| Crystal | Space group | System | Theory | Calculated band gap [eV] |
|---|---|---|---|---|
| BaSrFeBiSe6 | F-43m | at 1.5 GPa | DFT (r2SCAN) | 0.00 |